C16H14N2O4Zn [P-1] by r2SCAN+rVV10 => elastic constant C44 5.0 GPa, elastic constant C55 4.9 GPa, elastic constant C66 7.3 GPa, elastic constant C14 -1.3 GPa, elastic constant C15 6.6 GPa, elastic constant C16 -6.9 GPa
W3Te4 [R-3] by r2SCAN+rVV10 => elastic constant C11 73.2 GPa, elastic constant C12 24.9 GPa, elastic constant C13 33.9 GPa, elastic constant C33 63.1 GPa, elastic constant C44 33.9 GPa, elastic constant C14 21.7 GPa
Na3Ga(PO4)2 [P-1] by DFT-r2SCAN => elastic constant C24 -2.8 GPa, elastic constant C25 -2.8 GPa, elastic constant C26 0.3 GPa, elastic constant C34 1.4 GPa, elastic constant C35 11.1 GPa, elastic constant C36 0.3 GPa
Cs2Na2ThO4 [C2/m] by DFT-r2SCAN => elastic constant C46 -0.9 GPa
DyRh2B2C [I4/mmm] by DFT-r2SCAN => elastic constant C11 294 GPa, elastic constant C12 184 GPa, elastic constant C13 170 GPa, elastic constant C33 310 GPa, elastic constant C44 26.4 GPa, elastic constant C66 151 GPa
LaMg2Zn [F-43m] by DFT-r2SCAN => elastic constant C11 76.0 GPa, elastic constant C12 31.1 GPa, elastic constant C44 34.2 GPa
Mg6IrPt5 [P2/m] by DFT-r2SCAN => elastic constant C44 85.9 GPa, elastic constant C55 18.4 GPa, elastic constant C66 87.0 GPa, elastic constant C15 -29.5 GPa, elastic constant C25 24.2 GPa, elastic constant C35 -17.6 GPa
Ni6Pt5 [P1] by DFT-r2SCAN => elastic constant C11 347 GPa, elastic constant C12 157 GPa, elastic constant C13 153 GPa, elastic constant C22 326 GPa, elastic constant C23 159 GPa, elastic constant C33 330 GPa
Ca3Ga4Al7 [C2/m] by DFT-r2SCAN => elastic constant C46 1.7 GPa
SrCaSe2 [R-3m] by r2SCAN+rVV10 => elastic constant C11 91.6 GPa, elastic constant C12 25.3 GPa, elastic constant C13 32.8 GPa, elastic constant C33 85.3 GPa, elastic constant C44 41.6 GPa, elastic constant C14 10.9 GPa
Y4CoCr3O12 [P-1] by r2SCAN+U => elastic constant C11 318 GPa, elastic constant C12 164 GPa, elastic constant C13 124 GPa, elastic constant C22 329 GPa, elastic constant C23 132 GPa, elastic constant C33 355 GPa
PbS (lead(II) sulfide) [P63/mmc] by r2SCAN+rVV10 (remark: elastically unstable) => elastic constant C11 57.3 GPa, elastic constant C12 63.1 GPa, elastic constant C13 15.2 GPa, elastic constant C33 119 GPa, elastic constant C44 13.9 GPa
Ti2FeIr2CuGa2 [P-4m2] by DFT-r2SCAN => elastic constant C11 303 GPa, elastic constant C12 89.7 GPa, elastic constant C13 174 GPa, elastic constant C33 223 GPa, elastic constant C44 110 GPa, elastic constant C66 29.7 GPa
Y2Mo2O7 [I41/a] by r2SCAN+U => elastic constant C16 -0.8 GPa
La2Cu2O5 [P42/m] by DFT-r2SCAN => elastic constant C11 219 GPa, elastic constant C12 100 GPa, elastic constant C13 80.7 GPa, elastic constant C33 304 GPa, elastic constant C44 36.8 GPa, elastic constant C66 64.5 GPa
NbW5Mo4 [P4/mmm] by DFT-r2SCAN => elastic constant C11 504 GPa, elastic constant C12 178 GPa, elastic constant C13 178 GPa, elastic constant C33 495 GPa, elastic constant C44 116 GPa, elastic constant C66 118 GPa